crystal  space group  theory  result
La3YSb3  C2, monoclinic  r2SCAN+rVV10  D(E_F) with spin-orbit interaction 1.09 per eV per atom
La6As3TeSe2  C2/m  r2SCAN+rVV10  width of the hyperbolic frequency range 0.00 eV; ⟨ε_2^inter⟩ (800–2500 nm) 1.8
Sc2HfPt3  Immm, orthorhombic  r2SCAN  absorption cross section per unit volume of a small sphere in water from 400 to 700 nm 18 μm²/μm³; absorption cross section per unit volume of a small sphere in water from 700 to 1350 nm 5.1 μm²/μm³
TiNiPdZn  I-4m2, tetragonal  r2SCAN  absolute value of eQV_zz/h at the nickel nucleus 11.7 MHz; highest Ni NQR frequency 5.84 MHz; V_zz(Pd) -3.45 ×10²¹ V/m²; η_Q(Pd) 0.00; absolute value of eQV_zz/h at the palladium nucleus 55.1 MHz; highest Pd NQR frequency 16.5 MHz